Bi₄Pt₂Rh, (001) film, about 12 Å thick (on the ordered crystal's own axes), with Sn for the outermost Bi; MGGAC; calculated bandgap: 0.0 eV
Co₃FeNi₃ in I4mm; PBEsol+DMFT; largest lasting magnetic moment of any d shell in the paramagnetic regime: 2.099 μB; max. d-shell μ_inst: 2.546 μB
La₂Pd₆Sn in P-3m1; mBEEF (remark: doubtful: it includes the strain energy of another functional's geometry); heat of formation: -0.9 eV atom⁻¹
BrSbSr₂ in I4₁/amd; r2SCAN+D4+SOC (remark: doubtful); electron effective mass m*: 0.39 mₑ
Al₅P₃Sb₂ in Imm2, (1 0 0) face, 6.1 Å film; DFT-PBEsol; E_vac − E_CBM: 5.2 eV
N₃Na in R-3m; DFT-r2SCAN; calculated min. direct gap: 4.916 eV
AgBa₂CuSc₂Se₆ in Pm; LAK; calculated bandgap: 0.9 eV
SSeZn₂ in Pmm2, neutral zinc-on-sulfur antisite defect (site 1 of 3), 24-atom cell, from the pure elements; PBEsol+D3(BJ) (remark: doubtful: it includes the strain energy of another functional's geometry); E_f: 5.8 eV